Simulation summary

HfTa3Se8 (#47)
functional: DFT-PBEsol
density: 8.049 g cm⁻³
mean NN distance: 2.540 angstrom
unit-cell parameter a: 3.488 angstrom
b: 8.931 angstrom
cell parameter along the c axis: 8.962 angstrom
mean bond length at the Se site for 3-fold coordination: 2.569 angstrom

Ga3PAsSb (#156)
functional: SevenNet-l3i5 (machine-learned potential)
remark: without LO-TO splitting
ω_max(Γ): 318 1/cm

rock salt NiO
functional: DFT-PBEsol
remark: doubtful
unit-cell parameter a: 4.097 angstrom
density: 7.214 g cm⁻³
mean NN distance: 2.049 angstrom
smallest interatomic separation: 2.049 angstrom
experimental value: a = 4.195 Å (fcc, cubic phase above 210 C), density 6.67 g/cm³ (bunsenite)

orthorhombic RuB2
functional: DFT-PBEsol
density of electronic states g(E) within roughly 0.4 eV on either side of the Fermi level: 0.239 states/eV per atom